First-principles data

formula  symmetry  case  functional  result
HfZrSe3  R-3  -  DFT (r2SCAN)  DOS within ~0.4 eV of E_F 0.451 states/eV per atom; mixing energy relative to Hf₂Se₃ and Zr₂Se₃ in the R3̄ structure -1.355 meV atom⁻¹
scandium palladium arsenide (ScPd₅As)  P4/mmm  Ga_As, 1 in 4  DFT (PBEsol)  DOS within ~0.4 eV of E_F 0.191 states/eV per atom